{"compound": "Mo/o-Hf0.5Zr0.5O2/Mo stack in short circuit ((001)-oriented Pca2_1 film, (110)-oriented metal)", "system": "8 cation planes thick, ordered alloy, bcc Mo strained to fit the film, abrupt single-domain model, polarization counted from cubic fluorite, with 1/6 O added for each outermost cation at its top interface", "method": "LDA on r²SCAN+rVV10 geometries", "remark": "not checked against measurements", "change in mean electron barrier of both interfaces on polarization reversal (Pup − P_down) [eV]": 0.09, "ΔE (Pup state minus P_down state) [J/m^2]": -0.07}
{"compound": "a shorted capacitor of tetragonal (P4mm) BaTiO3 (001) between RuO2-ended SrRuO3(001) electrodes", "system": "17 cation planes thick, ending in BaO, cubic perovskite SrRuO3 strained to fit the film, abrupt single-domain model, with Pb in place of all the outermost cations at its top interface", "method": "RPBE on r²SCAN+rVV10 geometries", "remark": "not checked against measurements; sensitive to spin; a band edge may be pinned at the Fermi level; a band edge is near the Fermi level in r2SCAN+rVV10, so carriers may spill into the film", "change in mean electron barrier of both interfaces on polarization reversal (Pup − P_down) [eV]": 0.11}